Calculated properties

Q: What does r²SCAN+rVV10 give for the reaction Ga(CH3)2* → GaCH3* + CH3* (decomposition of an adsorbed fragment; the group's CH3 moves to a surface Si atom that is three or more bonds from its site, and its Ga atom bonds to a surface Si atom that is two bonds from its site) at the two atoms of one dimer (Si-Ga(CH3)2 and Si-CH3) on otherwise bare Si(001)-(2×1) (2.36 nm² simulation cell) (remark: not checked against measurements; a state with two lone dangling bonds may have a lower, spin-polarized form)?
A: The reaction energy is -1.31 eV.

Q: What does PBEsol on r²SCAN+rVV10 geometries give for a shorted capacitor of wurtzite AlN (0001) between SrO-ended SrVO3(001) electrodes (8 cation planes thick, cubic perovskite SrVO3 strained to fit the film, single domain) (remark: the same calculation in HSE06 missed its lab check; an electrode reconstructed; an interface reacted; sensitive to spin; a band edge is near the Fermi level in r2SCAN+rVV10, so carriers may spill into the film)?
A: The electron Schottky barrier height with polarization pointing away from the interface is 3.96 eV, the electron Schottky barrier height with polarization pointing toward the interface is -0.02 eV, the p-type Schottky barrier with polarisation pointing away from the interface is 0.09 eV and the depth of the valence-band maximum below the electrode Fermi level (P toward the interface) is 4.08 eV.

Task: estimate the scalar-relativistic r²SCAN result for a pair of neutral Mn and Sb atoms in vacuum (lowest-energy state found, classical scattering from the repulsive branch, Mn incident on Sb at rest, as a function of laboratory energy) (remark: not checked against measurements).
Answer: nuclear stopping cross-section S_n(E) at E = 145 eV 283 eV Å², nuclear stopping cross-section S_n(E) at E = 435 eV 524 eV Å², nuclear stopping cross-section S_n(E) at E = 1451 eV 914 eV Å² and nuclear stopping cross-section S_n(E) at E = 4354 eV 1450 eV Å²

Task: estimate the HISS result for an As dangling bond (backed by one As, one Ga and one In) near the interface of Al2O3 on As-terminated In0.5Ga0.5As(001) (1.3 Å into the In0.5Ga0.5As from interface 1, the upper As-terminated (001) face of In0.5Ga0.5As against Al2O3, total charge 0, reaction: As-H + H2O → As-OH + H2) (remark: one path at one site in one model; an end point may not be fully relaxed; more than one step, with one saddle converged; not checked against measurements).
Answer: forward activation energy 1.89 eV and reverse reaction barrier 1.19 eV

Q: What does RPBE//rev-vdW-DF2 give for PF₃ adsorbed on N-precovered Rh(111) with 6.0 N atoms per nm² (periodic surface cell of 1.01 square nanometres) (remark: the same calculation in rev-vdW-DF2 missed its lab check on clean surfaces; the layer rearranges into a lower form than its reference)?
A: The adsorption energy (negative values indicate binding) is -0.99 eV and the shift in adsorption energy vs. the clean surface (positive if weaker) is 0.21 eV.

Task: estimate the PBE0-D3(BJ)//ωB97X-D3(BJ) result for gaseous Ru(CO)2(PF3) (name: dicarbonyl(trifluorophosphine)ruthenium).
Answer: singlet-to-triplet electronic energy change 0.25 eV

Task: estimate the DLPNO-CCSD(T)/CBS//B3LYP-D4 plus ωB97M-V/SMD solvation result for the aqueous SiH(OH)₂-GeH₃ + OH⁻ reaction (Si–Ge cleavage, SiGe cluster model) (3 additional explicit H₂O, etchant at 1 mol L⁻¹, associative reaction path) (remark: this method missed its lab check; in ωB97M-V/SMD it lies below a neighboring minimum, so is no barrier from that side).
Answer: ΔG_TS2 relative to the free reactants (Si-Ge breaking, T = 25 °C) 2.8 kJ mol⁻¹

Task: estimate the HSE06 hybrid DFT result for V_O in a-InGaZnO₄ (average over 3 sites, each O site surrounded by 2 In + 1 Ga) (remark: a learned potential made the glass; probably too shallow; leaves out levels buried in the valence band; some of its traps are shallow in r2SCAN, and may ionise in a larger cell).
Answer: occupied KS defect level relative to the CBM, charge state 0 -1.48 eV

Task: estimate the PW6B95-D3(BJ)//ωB97X-D3(BJ) result for the reactant complex of the gas-phase ligand exchange IrF6 + Si2H6 → IrHF5 + SiH3SiH2F (quartet) (remark: not checked against measurements; strong spin-orbit coupling is left out).
Answer: ΔH(298 K) relative to separated reactants -74.0 kJ mol⁻¹

Task: estimate the r²SCAN+rVV10 result for wurtzite AlN co-doped with Zn (16.7% of cation sites) and Ti (16.7% of cation sites) (zero stress, one Al₃₂Zn₈Ti₈N₄₈ special quasirandom structure (SQS), single-domain) (remark: this method missed its lab check).
Answer: piezoelectric charge coefficient (d33) 8.0 pm/V, piezoelectric charge coefficient (d31) -3.1 pm/V, piezoelectric charge coefficient (d15) -2.4 pm/V and effective piezoelectric coefficient d33,f of a clamped film along c 5.42 pm/V

Task: estimate the HSE06 (partly with r²SCAN force constants) + T-matrix and Boltzmann transport result for a hydrogen atom occupying an oxygen lattice site (H_{O}) in bixbyite indium(III) oxide [Ia3̄, No. 206] ([defect] = 1×10²⁰ cm⁻³, q = +1, ignoring scattering from mobile carriers) (remark: the same calculation in r2SCAN missed its lab check on dopants that give free carriers; rough, as an atom is too loosely held to be harmonic).
Answer: LTC at 300 K with the defect modelled solely by its mass difference ΔM 12.7 W m⁻¹ K⁻¹

Task: estimate the r²SCAN+rVV10 result for an inhibitor layer of pyridine (bound by pyridine → pyridine*) on wurtzite CoO(0001) with 5.7 bridging OH per nm² (a model of native cobalt oxide) (1.40 nm² periodic slab model) (remark: this method missed its lab check on layers' densities and losses; this layer may not form).
Answer: differential reaction energy per molecule between coverages of 0 and 0.7 nm⁻² -1.00 eV, differential reaction energy per molecule between coverages of 0.7 and 1.4 nm⁻² -1.11 eV, differential reaction energy per molecule between coverages of 1.4 and 2.1 nm⁻² -1.23 eV, differential reaction energy per molecule between coverages of 2.1 and 2.8 nm⁻² -1.43 eV and differential reaction energy per molecule between coverages of 2.8 and 3.6 nm⁻² -0.08 eV

Q: What does DD-r²SCAN give for the fluorine-nitrogen pair (F_{O}–N_{O}) in cubic yttria [Ia3̄, No. 206] (lowest-energy configuration for each charge state) (remark: not checked against measurements)?
A: The V_rel (q = 0) is 3.8 Å^3, the lower bound over defect orientations of the formation energy change per unit tensile biaxial strain in the (001) plane, defect charge 0 is -39 meV/%, the biaxial strain coefficient of the defect formation energy ((001) plane, tensile positive), highest value over all orientations, charge state 0 is -34 meV/%, the dE_f/dε for uniaxial stress ∥ [110] (ε > 0 in tension, q = 0, min. over orientations) is -32 meV/% and the highest slope of formation energy vs. tensile strain among defect orientations, uniaxial stress along [110], charge 0 is 1 meV/%.

Task: estimate the rev-vdW-DF2 result for skutterudite cobalt triphosphide.
Answer: minimum Co-P distance 2.219 Å and shortest P-P interatomic distance 2.256 Å

Task: estimate the HISS result for a molybdenum interstitial (Moᵢ) in monoclinic hafnia (total magnetic moment 1 μB for q = -3 and 0 μB for q = -4) (remark: one charge is never the lowest (negative U); the host also self-traps holes; such values missed their lab check).
Answer: vertical photoluminescence energy for hole capture at charge -4 5.34 eV

Task: estimate the LAK on r²SCAN geometries result for a Zn atom (neighbours O at 1.94, 1.96, 1.99 and 2.11 Å; nearest metal Zn at 2.89 Å; 3.43 Å from the defect) at interstitial H (charge 0; as H on metal; nearest metals Zn at 1.7 Å, Zn at 1.7 Å, Ga at 2.9 Å, Zn at 3.0 Å and Zn at 3.1 Å) in amorphous GaZnO_x (Ga/Zn = 1/5) (remark: a learned potential made the glass; the structure isn't a minimum in HSE06; this form is never the stable one in HSE06).
Answer: N_s↑ − N_s↓ in the atom's PAW sphere -0.002 electrons, l = 1 projected spin population in the atom's PAW augmentation sphere -0.002 electrons and on-site d spin population (PAW sphere) 0.009 electrons

Q: What does r²SCAN+rVV10 give for a 3-atom Mo cluster on Ag(111) (lowest form found, unreacted with the surface) (remark: this method missed its lab check)?
A: The cluster binding energy per atom vs. separated adatoms on the surface (positive = bound) is 1.29 eV, the E_detach (one atom to an isolated adatom) is 1.73 eV, the E/atom above the bulk metal is 2.76 eV and the average energy per atom needed to remove all atoms of the cluster from the surface to vacuum as free atoms is 3.23 eV.

Task: estimate the RPBE + transition-state theory with r²SCAN vibrations result for the Zr adatom on Si-terminated CrB-type ZrSi(010) (ideal cut, lowest-energy termination) (remark: the same calculation in r2SCAN missed its lab check on pure metals' adatoms; uses lower magnetic states in which it wasn't relaxed).
Answer: lg D_defect (D in cm²/s, 300 °C, ⊥ [001]) -4.5, log10 of the surface diffusion coefficient for mass transport times layer thickness, δD_s in cm³/s, at 100 °C across [001] for the stoichiometric crystal -46.0, log10 of the surface diffusion coefficient for mass transport times layer thickness, δD_s in cm³/s, at 300 °C across [001] for the stoichiometric crystal -33.3 and log10 of the surface diffusion coefficient for mass transport times layer thickness, δD_s in cm³/s, at 400 °C across [001] for the stoichiometric crystal -29.7

Task: estimate the r²SCAN with semicore states result for an O atom (bonded to 3 In at 2.00 to 2.18 Å) in amorphous In-Ga-Zn oxide (In:Ga:Zn = 10:1:1) (defect-free, quenched sample 1) (remark: such values missed their lab check; a learned potential made the glass).
Answer: ¹⁷O quadrupolar coupling constant C_Q 3.78 MHz

Q: What does r²SCAN-D4//ωB97X-D3(BJ) give for the reaction BHCl(g) + e⁻ → BH⁺(g) + Cl(g) + 2e⁻ (remark: not checked against measurements)?
A: The thermochemical onset at 0 K is 14.33 eV.

Q: What does transition-state theory on optB88-vdW//r²SCAN+rVV10 give for the reaction O-H* + Si2Cl6 → O-Si(SiCl3)Cl2* + HCl on a-SiO₂ (4.1 OH/nm²) (lateral cell area 1.45 nm², under 10 Pa of gas) (remark: r2SCAN+rVV10 missed its lab check on sticking probabilities; one patch of a glass that a learned potential made; the saddle may be that of another motion; the slab has a lower form)?
A: The Arrhenius activation energy for reaction from the adsorbed state (250 °C) is 0.87 eV, the lg(k/s⁻¹) for the reaction starting from the adsorbed state, 250 °C is 3.0, the log10(k_−1/s⁻¹) for the reverse step at 250 °C is 0.6 and the log10 of the probability of reaction per gas-surface collision at 250 °C is -5.2.

Q: What does DFT (PBEsol) give for Zn-doped rocksalt AlN with 18.8% cation substitution and charge-compensating vacancies on 6.25% of the nitrogen sites (σ = 0, single SQS configuration, Al₃₉Zn₉N₄₅) (remark: the same calculation in r2SCAN+rVV10 missed its lab check)?
A: The energy relative to the wurtzite-type (B4) structure is 225.9 meV per formula unit.

Q: What does RPBE//rev-vdW-DF2 give for the reaction C₂H₂(a) → CHC(a) + H(a) on RhSi(011) in the MnP structure with Si termination (axes b < a < c)?
A: The E_TS − E_IS, with the adsorbed reactant as initial state is 1.42 eV and the transition-state energy referenced to the vapour-phase reactant is -0.20 eV.

Task: estimate the ωB97M-V//r²SCAN+rVV10 result for ZrCl₄ on β-Ga₂O₃(010) with a fluorinated surface of 2.9 terminal and 8.7 bridging F per nm² (adsorbed as the whole molecule, 0.73 per square nanometre) (remark: not checked against measurements; the surface is metastable, as it has a lower form; a bond of the surface opens).
Answer: E_ads (negative for stable adsorption) -2.32 eV